Computed values

Ga2SeS (space group P63mc) | PBE (remark: doubtful: it includes the strain energy of another functional's geometry) | formation energy from the elements: -0.60 eV/atom
WMoS4 (tungsten molybdenum sulfide) (space group C2/m), freestanding sheet, 1-layer-thick film | PBE | VBM depth below vacuum: 5.82 eV